Calculated properties

| Crystal | Space group | Method | Result |
|---|---|---|---|
| ZrMo4 | I4/m, No. 87 | r2SCAN | modulus of the molybdenum nuclear quadrupole coupling e²Qq/h 1.58 MHz; highest-frequency Mo NQR line 0.457 MHz |
| La6Pd13Zn4 | Im-3m | r2SCAN | La 5d orbital occupancy per atom 2.1; occupied La 5d band center relative to the Fermi level -2.63 eV; La 4f orbital occupancy per atom 0.2; occupied La 4f band center relative to the Fermi level -2.62 eV; Pd 4d orbital occupancy per atom 9.3; occupied Pd 4d band center relative to the Fermi level -3.14 eV |
| Li2CeNdSe4 | P2/m | r2SCAN+rVV10 | volume per atom 25 Å3/atom |
| ScNbGa | P4/nmm, No. 129 | r2SCAN | volume per atom 19 Å3/atom |